Calculations on the Pt vacancy on Pt-terminated I4/mmm Pt2Si(101) (ideal cut, lowest-energy termination) with r²SCAN + transition-state theory with r²SCAN vibrations (remark: this method missed its lab check on pure metals' adatoms; this ideal face wouldn't be stable in equilibrium) yield a log10 of the defect's own diffusion coefficient in cm²/s at 300 °C (across [010]) of -12.1.